{"formula": "alpha-Al2O3", "sg": "No. 167", "case": "native O interstitial complexed with a La atom occupying an Al lattice site, spin-1/2 center with charge -1 and roughly C1 symmetry", "xc": "PBEsol on HSE06 geometries", "remark": "this charge is never the stable one", "net spin on all the Al atoms [electrons]": -0.01, "net spin on all the La atoms [electrons]": 0.01, "net spin on all the O atoms [electrons]": 1.00}
{"formula": "wurtzite AlN", "case": "S atom occupying a N lattice site complexed with a Ge atom occupying an Al lattice site, net charge -1, electron spin 1/2, roughly Cs local symmetry", "xc": "HSE06 hybrid DFT", "net spin on all the Al atoms [electrons]": 0.23, "net spin on all the Ge atoms [electrons]": 0.41, "net spin on all the N atoms [electrons]": 0.23, "net spin on all the S atoms [electrons]": 0.13}